DFT results

1. a-InGaZnO4 (cooling rate 3 K/ps), Ga atom (bonded to 4 O; 2.10 Å from the defect) at an O vacancy holding one H (charge +1; as H on metal; the missing O was bonded to 1 In, 1 Ga and 1 Zn; nearest metals In at 1.7 Å, Ga at 2.1 Å, Zn at 2.2 Å, Zn at 2.8 Å and Ga at 3.0 Å): r2SCAN meta-GGA (remark: such values missed their lab check; a learned potential made the glass) ⁷¹Ga C_Q -16.4 MHz, ηQ 0.19